r2SCAN, from the Fermi surface gives Ni6Sc3Ge2 in Im-3m a mean plasma frequency of 1.68 eV. DFT (r2SCAN) gives the neutral sulfur vacancy (VS) in Tl4GeS4 in Cc (sulfur chemical potential at its upper limit) a formation energy of 1.7 eV. DFT (r2SCAN) predicts that Pd3FeLi2 in Cmmm has a largest atomic moment of 3.48 μB, a magnetisation of 0.58 T, a size of the spin polarisation at Fermi level of 42 % and a lead of parallel spins over the best other order of 23 meV per magnetic atom. hybrid DFT (HSE06) predicts that xenotime-type LuAsO4 has a calculated band gap of 6.0 eV. DFT (r2SCAN) gives Zr2CuAs in P21/m a formation energy of -0.8 eV per atom. DFT (r2SCAN) gives Zr4CuO2 in R-3m a bulk modulus of 162 GPa. DFT (r2SCAN) predicts that V2Ca2O7 in P-1 has a depth of the self-trapped electron's level of 1.80 eV and an electron self-trapping energy of 0.86 eV. DFT (r2SCAN) predicts that the (001) surface of Ta2ZrN in P4/nmm has an adsorption energy of H by r2SCAN of 0.19 eV, an adsorption energy of N by r2SCAN of 0.68 eV and an adsorption energy of H less that of N by r2SCAN of -0.49 eV.